DFT results

Compound  System  Functional  Remark  Isotropic value of the ⁶⁷Zn hyperfine A tensor [MHz]  Smallest-magnitude ⁶⁷Zn A-tensor principal component [MHz]  ⁶⁷Zn hyperfine coupling Ayy (intermediate-magnitude principal value) [MHz]  Largest-magnitude principal value of the ⁶⁷Zn hyperfine tensor [MHz]
amorphous InGaZnO4 (cooled at 3 K/ps)  Zn atom (neighbours O at 1.89, 1.98 and 2.00 Å; nearest metal Ga at 2.78 Å; 2.04 Å from the defect) at an O vacancy (charge +1; the missing O was bonded to 1 Ga and 2 Zn; nearest metals Ga at 1.5 Å, Zn at 2.0 Å, Zn at 2.0 Å, Ga at 2.9 Å and Ga at 3.0 Å)  r2SCAN  not checked against measurements; a learned potential made the glass; the isotropic part lacks core polarization; this form is never the stable one in HSE06  80.0  72.0  74.0  94.0